Simulation summary

When N_O-Zr_Al in sapphire (Al2O3) (defect charge -1, C1 point symmetry) is calculated with r2SCAN meta-GGA, the mean distance from N to 2 Al neighbours (for the defect's N) is 1.835 Å and the net spin moment is 1 μB.